DFT results

Zr2RuGa3 (space group P63/mmc) by r2SCAN → 11 component of the elastic stiffness tensor in Voigt notation 239 GPa, 12 component of the elastic stiffness tensor in Voigt notation 96.1 GPa, 13 component of the elastic stiffness tensor in Voigt notation 102 GPa, 33 component of the elastic stiffness tensor in Voigt notation 288 GPa, 44 component of the elastic stiffness tensor in Voigt notation 112 GPa
Ti4InGeC2 (space group #187) by r2SCAN → density of states at the Fermi level 0.38 per eV per atom
AlB2-type BaGa2 by r2SCAN → avg. Bader charge (Ba) 1.24 e, avg. Bader charge (Ga) -0.62 e
YAuSi (space group #194) by r2SCAN → hyperbolic bandwidth 0.00 eV, absorptive part ε_2 of the interband dielectric function averaged from 800 to 2500 nm 30